monoclinic HfO₂(001) after amination, bearing bridging NH₂ at 3.8 nm⁻² and bridging OH at 3.8 nm⁻², band of the bend of OH bonded to two Hf (the highest in wavenumber of 3 such; one mode per cell) at the reacting site after the step N-H* + MoO2Cl2 → N-MoO2Cl* + HCl, cell area 1.1 nm² by r2SCAN+rVV10 (remark: such values missed their lab check in r2SCAN+rVV10; the product may have lower forms) -> harmonic wavenumber 1260 cm-1, harmonic wavenumber with D in place of H 909 cm-1
bare hexagonal La2O3(0001), band of the antisymmetric C-H stretch of CH3 bonded to N (the higher in wavenumber of 2 such; one mode per cell) at the reacting site after the step SiMe3(NMe2) → SiMe3* + NMe2*, 1.2 nm² cell by rev-vdW-DF2 (remark: such values missed their lab check in r2SCAN+rVV10; the product may have lower forms) -> harmonic wavenumber 2938 cm-1
bixbyite In₂O₃ [Ia3̄, #206], C–Ga defect pair (C(O)–Ga(In)), charge +2, C1 symmetry, local vibrational mode: the highest of 3 found about its light atoms, an asymmetric O-C-O stretch by RPBE at r2SCAN's lattice (remark: its lab check passed, but had no case like this) -> harmonic wavenumber 1411 cm-1
hydroxylated α-cristobalite SiO₂(101) (single silanols, 4.9 OH/nm²), band of the O-H stretch of OH bonded to Hf and Sn (one mode per cell) at the reacting site after the step Sn-O-H* + HfCl4 → Sn-O-HfCl3* + HCl (earlier: SnCl4 binds at O-H and loses Cl as HCl, then H2O replaces the grafted group's Cl with OH, releasing HCl (three times)), cell area 1.6 nm² by rev-vdW-DF2 (remark: such values missed their lab check in r2SCAN+rVV10; the product may have lower forms) -> harmonic wavenumber 3653 cm-1
AlN, B–vacancy defect pair (B(Al)–V(N)), charge +2, Cs symmetry, local vibrational mode: the highest of 2 by PBEsol at r2SCAN's lattice -> harmonic wavenumber 977 cm-1
cuprite (Cu₂O), N–Zn defect pair (N(O)–Zn(Cu)), charge 0, C3v symmetry, local vibrational mode: the highest of 2, mainly a stretch of Zn-N by RPBE at r2SCAN's lattice (remark: its lab check passed, but had no case like this) -> harmonic wavenumber 697 cm-1
bare molybdenum (110) substrate, band of the up-and-down vibration of H bonded to three Mo (mixed with the in-plane vibration of H bonded to three Mo; one mode per cell) at the reacting site after the step C5H5* → C5H4* + H* (earlier: Cp is adsorbed alone), cell area 1.1 nm² by r2SCAN+rVV10 (remark: such values missed their lab check in r2SCAN+rVV10; the product may have lower forms) -> harmonic wavenumber 1219 cm-1, harmonic wavenumber with D in place of H 863 cm-1
β-Si₃N₄(0001) surface terminated with 6.0 NH₂ and 6.0 NH per nm², loss peak (mostly the scissor of NH2 bonded to Si) in the infrared difference spectrum (after less before, reacting groups only, field normal to the surface, 20 cm-1 line width) of the step N-HfCl3* + N2H4 → N-HfCl2(NHNH2)* + HCl (earlier: HfCl4 binds at N-H and loses Cl as HCl), cell area 1.5 nm² by r2SCAN+rVV10 (remark: such values missed their lab check in r2SCAN+rVV10; the product may have lower forms) -> harmonic wavenumber 1551 cm-1
amorphous InGaZnO₄ slab bearing 6.9 OH per square nanometer of surface, band of the bend of NH bonded to C and Si (the lower in wavenumber of 2 such; one mode per cell) at the reacting site before the step O-SiH2(NHtBu)* + H2O → O-SiH2(OH)* + tBuNH2 (earlier: SiH2(NHtBu)2 binds at O-H and loses NHtBu as tBuNH2), cell area 1.2 nm² by r2SCAN+rVV10 (remark: such values missed their lab check in r2SCAN+rVV10; one small patch, and a learned potential made the glass) -> harmonic wavenumber 874 cm-1
GaN, Mn–P defect pair (Mn(Ga)–P(N)), charge 0, C3v symmetry, local vibrational mode: the highest of 2, mainly a stretch of Mn-P, in a phonon gap by RPBE at r2SCAN's lattice (remark: its lab check passed, but had no case like this) -> harmonic wavenumber 463 cm-1
hydroxyl-covered (0001) face of alpha-Al₂O₃ with 15.3 bridged OH groups/nm², band of the O-H stretch of hydrogen-bonded OH bonded to two Al (one mode per cell) at the reacting site after the step O-H* + Ru(EtCp)2 → O-Ru(EtCp)* + EtCpH, cell area 1.4 nm² by PBEsol (remark: such values missed their lab check in r2SCAN+rVV10; the product may have lower forms) -> harmonic wavenumber 3557 cm-1
CdTe, In–P defect pair (In(Cd)–P(Te)), charge 0, C3v symmetry, local vibrational mode: the highest of 2, mainly a stretch of In-P by RPBE at r2SCAN's lattice -> harmonic wavenumber (64-site cell, one k-point) 310 cm-1
molybdenite (MoS₂) [P6₃/mmc, #194], Cl–N defect pair (Cl(S)–N(S)), 2H polytype, at the measured lattice, charge -1, Cs symmetry, local vibrational mode: the 3rd highest of 4 by PBEsol -> harmonic wavenumber 549 cm-1
bare ruthenium (0001) substrate, band of the antisymmetric Ru-O stretch of O bonded to C and three Ru (mixed with the skeletal bend at Ru bonded to O and 9 Ru; 2 modes per cell) at the reacting site before the step OMe* → H2C=O* + H* (earlier: OMe is adsorbed alone), cell area 1.0 nm² by r2SCAN+rVV10 (remark: such values missed their lab check in r2SCAN+rVV10) -> harmonic wavenumber (intensity-weighted mean) 333 cm-1, harmonic wavenumber with D in place of H 320 cm-1
2H-WSe₂ [P6₃/mmc, #194], O–vacancy defect pair (O(Se)–V(Se)), 2H polytype, at the measured lattice, charge 0, C3v symmetry, local vibrational mode: the highest of 2 by r2SCAN -> harmonic wavenumber 570 cm-1, harmonic wavenumber (¹⁸O in place of ¹⁶O at the defect's O) 540 cm-1
clean Si(001)-(2×1) surface, band of the twist of GeH2 bonded to two Ge (one mode per cell) at the reacting site after the step Ge2H6(g) → Ge2H5* + H* (at the two atoms of one dimer (bare Ge and bare Ge)), cell area 2.4 nm² by PBEsol (remark: the product may have lower forms) -> harmonic wavenumber 584 cm-1
bare iridium (111) substrate, band of the symmetric C-H stretch of CH2 bonded to C and Ir (one mode per cell) at the reacting site after the step Ru(EtCp)2 → C14H17Ru* + H* (Ru(EtCp)2 dissociates at a C-H bond of an ethyl's CH3), cell area 1.0 nm² by PBEsol (remark: such values missed their lab check in r2SCAN+rVV10; the product may have lower forms) -> harmonic wavenumber 2906 cm-1
AlAs, vacancy–H defect pair (V(As)–Hᵢ), charge 0, C2v symmetry, local vibrational mode: the 6th highest of 7, mostly of atoms other than the defect's H, in a phonon gap by r2SCAN (remark: its lab check passed, but had no case like this; the cell may be too small; may depend on the cell's size and k-points) -> harmonic wavenumber 274 cm-1
cubic Sc2O3 [Ia-3], vacancy of O next to interstitial H, charge 0, C1 symmetry, local vibrational mode: the highest of 2 by PBEsol at r2SCAN's lattice (remark: the H fills the vacancy) -> harmonic wavenumber 1194 cm-1
ZrHfO₄ [Pc, #7], Mg–Si defect pair (Mg(Hf)–Si(Hf)), polar orthorhombic phase, Hf and Zr in alternate (001) planes, charge -2, C1 symmetry, local vibrational mode: the highest of 3, mainly a stretch of O-Si by RPBE at r2SCAN's lattice (remark: its lab check passed, but had no case like this) -> harmonic wavenumber 989 cm-1
3C-SiC [F4̄3m, #216], C–P defect pair (C(Si)–P(Si)), 3C polytype, charge +1, Cs symmetry, local vibrational mode: the highest of 6, mostly of atoms other than the defect's C and P, in a phonon gap by RPBE at r2SCAN's lattice (remark: its lab check passed, but had no case like this) -> harmonic wavenumber 716 cm-1
h-BN [P6₃/mmc, #194], C–C defect pair (C(B)–C(N)), at the measured lattice, charge 0, C2v symmetry, local vibrational mode: the only one, shared by the defect's C and C by r2SCAN (remark: may lie within the host's longitudinal optical band) -> harmonic wavenumber 1587 cm-1
monoclinic ZrO₂, Cl–H defect pair (Cl(O)–Hᵢ), charge -1, at a 3-fold site of O, C1 symmetry, local vibrational mode: the 2nd highest of 3 by PBEsol at r2SCAN's lattice -> harmonic wavenumber (72-site cell, one k-point) 1123 cm-1
hydroxylated β-Ga2O3(010), with 5.8 terminal OH and 5.8 bridging OH per nm², band of the Ga-O stretch of OH bonded to Ga (mixed with the antisymmetric Ga-O stretch of OH bonded to two Ga; the 3rd highest in wavenumber of 3 such; 2 modes per cell), 1.4 nm² cell by rev-vdW-DF2 (remark: such values missed their lab check in r2SCAN+rVV10) -> harmonic wavenumber (intensity-weighted mean) 471 cm-1